Computed values

OFR2 gives InB3Sb2As2 (#38) a heat of formation of 0.34 eV/atom.
PBEsol predicts that ZrHf2Sc9 (#71) (uniaxially strained by -2.25% along [010]) has a density of states N(E) averaged over approximately EF ± 0.4 eV of 1.466 states/eV per atom, an energy difference ΔE with respect to the unstrained lattice of 1.494 meV per atom and a stress along the uniaxial loading direction (positive for tension) of -1.238 GPa.
PBEsol predicts that BaKSb (#194) has a lowest ω_opt(Γ) (< 0 if imaginary) of 60.49 cm-1, an isotropic average of the lattice thermal conductivity tensor at 300 K of 1.283 W m-1 K-1, a lattice thermal conductivity perpendicular to the c axis at 300 K of 1.137 W m-1 K-1, a phonon thermal conductivity along the c-axis at 300 K of 1.574 W m-1 K-1 and a Tr(κL)/3 at 300 K with zero isotopic mass variance of 1.288 W m-1 K-1.
HSE06+D3 gives AgNCO (#63) (remark: doubtful: it relaxed to a cell whose proportions differ from the given one's by over 8%; without LO-TO splitting) an ω_max(Γ) of 2290 cm-1.